Computed values

Q: What does r2SCAN-D4//ωB97X-D3(BJ) give for gaseous Ti(O)H (name: hydridooxotitanium)?
A: The adiabatic electron affinity (AEA) is 1.29 eV.